Computed values

DFT (r2SCAN) predicts that Tm3Au3Sb4 (I-43d) has a stiffness coefficient c11 of 148 GPa, a stiffness coefficient c12 of 62.0 GPa and a stiffness coefficient c44 of 43.6 GPa. DFT (r2SCAN) predicts that HgSO4 (Pmn21, No. 31) has a stiffness coefficient c11 of 165 GPa, a stiffness coefficient c12 of 60.8 GPa, a stiffness coefficient c13 of 69.3 GPa, a stiffness coefficient c22 of 85.9 GPa, a stiffness coefficient c23 of 41.8 GPa and a stiffness coefficient c33 of 93.4 GPa. r2SCAN+rVV10 and r2SCAN predicts that defect chalcopyrite CdAl2Te4 (I-4, No. 82) has a stiffness coefficient c11 of 48.4 GPa, a stiffness coefficient c12 of 21.2 GPa, a stiffness coefficient c13 of 28.0 GPa, a stiffness coefficient c33 of 48.2 GPa, a stiffness coefficient c44 of 26.7 GPa and a stiffness coefficient c66 of 22.5 GPa. DFT (r2SCAN) predicts that Ca2VO3(AsO4) (Cm) has a stiffness coefficient c46 of 17.1 GPa. r2SCAN+rVV10 and r2SCAN gives NbOI2 (C2, No. 5) a stiffness coefficient c46 of -2.4 GPa. r2SCAN+rVV10 and r2SCAN predicts that Ca2ZnBi2 (Cmc21, No. 36) has a stiffness coefficient c11 of 93.3 GPa, a stiffness coefficient c12 of 33.0 GPa, a stiffness coefficient c13 of 27.1 GPa, a stiffness coefficient c22 of 71.7 GPa, a stiffness coefficient c23 of 22.3 GPa and a stiffness coefficient c33 of 35.0 GPa. DFT (r2SCAN) predicts that Lu2WO6 (P212121) has a stiffness coefficient c11 of 269 GPa, a stiffness coefficient c12 of 114 GPa, a stiffness coefficient c13 of 113 GPa, a stiffness coefficient c22 of 262 GPa, a stiffness coefficient c23 of 103 GPa and a stiffness coefficient c33 of 243 GPa. DFT (r2SCAN) gives ScAl3N4 (Cm, No. 8) a stiffness coefficient c46 of 1.0 GPa.